DFT results

When TiIr2 (Cmmm, No. 65) is calculated with GGA-PBEsol, the elastic-constant Debye temperature TD is 406.5 K. When Y3PdLi2 (P4/mmm) is calculated with GGA-PBEsol, the DOS within ~0.2 eV of EF is 1.029 states/eV per atom. We ran SevenNet-0 (machine-learned potential) on Cr3Rh7 (C2/m) (remark: not the ground state) and found that its bulk elastic modulus is 244 GPa. When UFeGa (P-62m) is calculated with r²SCAN (remark: doubtful), the atomic volume is 17 Å^3/atom.